Computed values

1. OsAl (Pm-3m), antisite disorder, long-range order parameter 0.75, where 1 is ordered and 0 random, begun with parallel moments, atoms at rest, averaged over directions: LDA + Kubo-Greenwood on PBEsol geometries (remark: not checked against measurements; spin-orbit coupling, which is left out, would probably raise it; relaxed without spin) spin-up residual resistivity (spin parallel to the initial moments) 280 micro-ohm cm, spin-down residual resistivity (spin antiparallel to the initial moments) 290 micro-ohm cm
2. Ni3Si (Pm-3m), antisite disorder, long-range order parameter 0.74, where 1 is ordered and 0 random, begun with parallel moments, atoms at rest, averaged over directions: r2SCAN + Kubo-Greenwood on PBEsol geometries (remark: not checked against measurements; unreliable and perhaps mostly an artifact, as the method gives even the perfect crystal a sizable resistivity; the host has few or slow carriers, so it may be off severalfold; this functional tends to overestimate metals' moments) spin-up residual resistivity (spin parallel to the initial moments) 250 micro-ohm cm, spin-down residual resistivity (spin antiparallel to the initial moments) 300 micro-ohm cm
3. amorphous-phase Ni2Si, melt-quench structure, initially aligned spins, no thermal disorder: r2SCAN + Kubo-Greenwood on PBEsol geometries (remark: the same calculation in PBEsol missed its lab check on glasses; this functional tends to overestimate metals' moments; a learned potential made the glass) residual resistivity of the spin channel parallel to the starting moments 250 micro-ohm cm, residual resistivity of the spin channel antiparallel to the starting moments 250 micro-ohm cm
4. CoSi2 (cobalt disilicide) (Fm-3m), randomly distributed Co_Si substitutional defects, defect concentration 4% on the Si sublattice, 2.9 per 100 sites overall, FM starting configuration, frozen lattice, orientationally averaged: r2SCAN + Kubo-Greenwood on PBEsol geometries (remark: this functional tends to overestimate metals' moments) spin-up residual resistivity (spin parallel to the initial moments) 100 micro-ohm cm, spin-down residual resistivity (spin antiparallel to the initial moments) 140 micro-ohm cm